DFT results

crystal	space group	theory	calculated smallest direct band-gap energy E_g,dir [eV]	bandgap calculated with spin–orbit coupling (SOC) [eV]
K3Sc2TiTe6	C2/m	r²SCAN+rVV10	0.65	0.50